First-principles data

When Cl_Cu substitution at the metastable configuration of the coincidence-site-lattice interface between Al-terminated θ-CuAl₂(001) and Ta-terminated WC-type TaN(0001) (A = 1.08 nm² per solute, coincidence lattice of 3:15 surface meshes, azimuthal rotation 15°, TaN strained by 0.1% and -3.7%) is calculated with RPBE (remark: not checked against measurements; an idealized interface, with no sites tried inside the TaN; the clean interface may be only metastable; may depend strongly on the coverage; the solute relaxes over 1 Å off that site), the segregation energy from its most stable form, off the lattice sites beside an empty Cu site, in bulk CuAl2 (negative if bound) (most stable site) is -1.78 eV.